First-principles data

CoAsS (Pmn21), neutral As-on-Co antisite, 24-atom cell by DFT (r2SCAN) -> density of states N(E) averaged over approximately E_F ± 0.4 eV 0.300 states/eV per atom
SrCa3Pt (Pm-3m), neutral Sr-on-Pt antisite, 40-atom cell by DFT (PBEsol) -> density of states N(E) averaged over approximately E_F ± 0.4 eV 0.713 states/eV per atom
Al4Zn3Sr2Si (No. 115), neutral native Si interstitial, supercell of 30 atoms by hybrid DFT (HSE06) -> density of states N(E) averaged over approximately E_F ± 0.4 eV 0.266 states/eV per atom
Ir2NiV3 (No. 12) by SG4 -> density of states N(E) averaged over approximately E_F ± 0.4 eV 0.938 states/eV per atom
Al4Ag (No. 139), Cd incorporated on the Ag sublattice, sublattice concentration 1/5 by DFT (PBEsol) (remark: doubtful) -> density of states N(E) averaged over approximately E_F ± 0.4 eV 0.354 states/eV per atom
GaCoMnTa (No. 216) by DFT (PBEsol) -> density of states N(E) averaged over approximately E_F ± 0.4 eV 0.509 states/eV per atom
Zn10PdNi (No. 44) by DFT (LDA) -> density of states N(E) averaged over approximately E_F ± 0.4 eV 0.283 states/eV per atom
MgIn2Ru3Co6C3 (C2/m) by hybrid DFT (HSE06) -> density of states N(E) averaged over approximately E_F ± 0.4 eV 0.266 states/eV per atom, spin polarization around the Fermi energy 3.49 %, maximum local spin moment 1.597 μB
RuIn2 (P4/mmm), neutral In-on-Ru antisite, 24-atom cell by AM05 -> density of states N(E) averaged over approximately E_F ± 0.4 eV 0.442 states/eV per atom
hcp silver, substitutional Na, sublattice concentration 1/36 by hybrid DFT (HSE06) -> density of states N(E) averaged over approximately E_F ± 0.4 eV 0.236 states/eV per atom
W3Ti (No. 225) by vdW-DF-cx -> density of states N(E) averaged over approximately E_F ± 0.4 eV 0.803 states/eV per atom
YC2 (Fmmm) by MS-PBEl -> density of states N(E) averaged over approximately E_F ± 0.4 eV 0.258 states/eV per atom